formula  symmetry  system  functional  remark  result
WSi2  I4/mmm  interstitial F  RPBE + defect scattering theory  not checked against measurements; only the initial slope, as a whole at.% may add far less; may not be converged with the cell's size  residual resistivity in the dilute limit (averaged over directions) 16.9 μΩ cm per at.%
N dangling bond (backed by three Ga) near the interface of Si3N4 on the polar faces of Al0.25Ga0.75N  -  0.9 Å into the Al0.25Ga0.75N from interface 2, the N face, (000-1), of Al0.25Ga0.75N against Si3N4, total charge 0, reaction: N• + H2 → N-H + H  LC-ωPBE + transition-state theory with a kT/h prefactor  one path at one site in one model; the released atom ends up bonded, not free; not checked against measurements  log10 of the zero-point-corrected reverse rate per second (at 125 °C) -0.6; log10 of the zero-point-corrected reverse rate per second (at 400 °C) 5.1